Formula & Symmetry & System & Method & Remark & Result \\
\hline
Ta2Co & I4/mcm & -1% biaxial strain in the (110) plane & MS0 & doubtful: the average over energy may be far from the value at the Fermi level itself, and can even change the other way & density of states within about 0.2 eV of the Fermi level 0.844 states/eV per atom \\
intermetallic Nb$_2$Mo$_4$IrAl & Pm, no. 6 & - & TPSS & - & density of states within about 0.2 eV of the Fermi level 1.146 states/eV per atom \\
intermetallic La$_3$FeBi & R3m, no. 160 & -2% biaxial strain in the (0001) plane & vdW-DF3-opt1 & - & density of states within about 0.2 eV of the Fermi level 0.860 states/eV per atom; energy relative to the unstrained cell 8.825 meV/atom; mean in-plane stress, positive in tension -2.451 GPa \\
intermetallic TiAl$_3$ & Pmmm, no. 47 & - & HISS & - & density of states within about 0.2 eV of the Fermi level 0.339 states/eV per atom \\
intermetallic PtCd$_3$ & C2/m, no. 12 & - & DFT-LDA & - & density of states within about 0.2 eV of the Fermi level 0.351 states/eV per atom; mean Fermi velocity 8.826 10⁵ m/s \\
TiPt2Se6 & P-3m1 & at 6 GPa & optB86b-vdW & - & density of states within about 0.2 eV of the Fermi level 0.292 states/eV per atom \\
cobalt platinum boride (CoPtB$_2$) & Amm2, no. 38 & - & HSE & - & density of states within about 0.2 eV of the Fermi level 0.298 states/eV per atom; mean Fermi velocity 5.771 10⁵ m/s; shear modulus (Hill average) 70.22 GPa; Young's modulus (Hill average) 195.9 GPa; Poisson's ratio (Hill average) 0.395; longitudinal speed of sound in a polycrystal 5.662 km/s \\
CuPSe & Pmn2$_1$, no. 31 & - & r²SCAN & - & density of states within about 0.2 eV of the Fermi level 0.394 states/eV per atom; Drude plasma energy (mean over directions) 4.411 eV; resistivity times mean free path, ρλ (mean over directions) 15.74 10⁻¹⁶ Ω m² \\
TaCoRh & C2/m & -0.5% biaxial strain in the (001) plane & GGA-PBEsol & - & density of states within about 0.2 eV of the Fermi level 0.751 states/eV per atom; energy relative to the unstrained cell 0.940 meV/atom; mean in-plane stress, positive in tension -2.308 GPa \\
TiIr7 & Fm-3m & - & DFT-LDA & - & density of states within about 0.2 eV of the Fermi level 0.601 states/eV per atom \\
hafnium niobium vanadium nitride (HfNb$_2$VN$_4$) & P3m1, no. 156 & - & DFT-LDA & - & density of states within about 0.2 eV of the Fermi level 0.249 states/eV per atom \\
intermetallic Au$_2$AgZn & P4/mmm, no. 123 & - & r²SCAN & - & density of states within about 0.2 eV of the Fermi level 0.259 states/eV per atom; mean Fermi velocity 11.00 10⁵ m/s \\
intermetallic Bi$_2$Pd & Fm$\bar{3}$m, no. 225 & - & OFR2 & - & density of states within about 0.2 eV of the Fermi level 0.335 states/eV per atom; mean Fermi velocity 8.216 10⁵ m/s \\
intermetallic Ti$_2$RhAl$_3$ & P3m1, no. 156 & - & r²SCAN & - & density of states within about 0.2 eV of the Fermi level 0.572 states/eV per atom \\
intermetallic Ir$_5$Au & P4/mmm, no. 123 & - & r2SCAN+rVV10 & - & density of states within about 0.2 eV of the Fermi level 0.865 states/eV per atom \\
CaScCu2Pb2 & P-3m1 & - & DFT-LDA & - & density of states within about 0.2 eV of the Fermi level 0.467 states/eV per atom \\
tin cobalt germanide (SnCo$_3$Ge$_2$) & P6/mmm, no. 191 & - & HSE03 & - & density of states within about 0.2 eV of the Fermi level 0.257 states/eV per atom \\
VCu2 & Immm & - & r²SCAN & - & density of states within about 0.2 eV of the Fermi level 0.565 states/eV per atom; mean Fermi velocity 2.980 10⁵ m/s \\
intermetallic CrRu$_5$ & Cmmm, no. 65 & - & AM05 & - & density of states within about 0.2 eV of the Fermi level 1.201 states/eV per atom \\
lanthanum palladium zinc silicide (LaPdZnSi$_2$) & I$\bar{4}$m2, no. 119 & - & optB88-vdW & - & density of states within about 0.2 eV of the Fermi level 0.250 states/eV per atom \\
hafnium zirconium germanide (HfZrGe) & P4/nmm, no. 129 & - & HSE & - & density of states within about 0.2 eV of the Fermi level 0.554 states/eV per atom \\
yttrium tin selenide (Y$_2$SnSe) & R$\bar{3}$m, no. 166 & - & LDA (VWN) & - & density of states within about 0.2 eV of the Fermi level 0.402 states/eV per atom; mean Fermi velocity 4.107 10⁵ m/s \\
BaAg2PtAu & I4mm & on the lattice of BaMg2PtAu & rVV10 & - & density of states within about 0.2 eV of the Fermi level 0.360 states/eV per atom \\
intermetallic V$_3$Nb$_5$ & P4/mmm, no. 123 & on the lattice of V3Mo5 & r²SCAN & - & density of states within about 0.2 eV of the Fermi level 1.417 states/eV per atom \\
intermetallic Nb$_4$TaMo$_3$ & P4/mmm, no. 123 & - & WC & - & density of states within about 0.2 eV of the Fermi level 0.852 states/eV per atom \\
intermetallic TaFePtPd & I$\bar{4}$m2, no. 119 & -2% biaxial strain in the (001) plane & GGA-PBEsol & - & density of states within about 0.2 eV of the Fermi level 1.096 states/eV per atom; mean Fermi velocity 2.298 10⁵ m/s; spin polarisation near the Fermi level -69.61 %; largest spin moment on one atom 2.077 μB; energy relative to the unstrained cell 11.57 meV/atom; mean in-plane stress, positive in tension -6.762 GPa \\
NbRuPd & P63/mmc & - & r²SCAN & - & density of states within about 0.2 eV of the Fermi level 0.652 states/eV per atom; Drude plasma energy (mean over directions) 4.367 eV; Drude plasma energy (in the basal plane) 4.085 eV; Drude plasma energy (along c) 4.882 eV; resistivity times mean free path, ρλ (mean over directions) 12.18 10⁻¹⁶ Ω m²; resistivity times mean free path, ρλ (in the basal plane) 13.71 10⁻¹⁶ Ω m² \\
La$_4$Al$_4$SeS & C2/m, no. 12 & - & LDA (VWN) & - & density of states within about 0.2 eV of the Fermi level 0.430 states/eV per atom \\
bismuth copper oxide (BiCuO$_4$) & Cmmm, no. 65 & -0.5% biaxial strain in the (001) plane & GGA-PBEsol & - & density of states within about 0.2 eV of the Fermi level 0.385 states/eV per atom; energy relative to the unstrained cell 0.413 meV/atom; mean in-plane stress, positive in tension -1.164 GPa \\
rutile IrO$_2$ & - & -2.4% biaxial strain in the (110) plane & mBEEF & - & density of states within about 0.2 eV of the Fermi level 0.460 states/eV per atom \\
copper lead chloride (Cu$_2$PbCl$_6$) & R3, no. 146 & - & rVV10 & - & density of states within about 0.2 eV of the Fermi level 0.751 states/eV per atom; shear modulus (Hill average) 5.38 GPa; Young's modulus (Hill average) 14.70 GPa; elastic constant C11 32.10 GPa; elastic constant C12 20.84 GPa; elastic constant C13 10.25 GPa \\
intermetallic BaPdCuGa & R3m, no. 160 & -3% biaxial strain in the (0001) plane & AM05 & - & density of states within about 0.2 eV of the Fermi level 0.625 states/eV per atom; mean Fermi velocity 5.132 10⁵ m/s; mean in-plane stress, positive in tension -4.496 GPa \\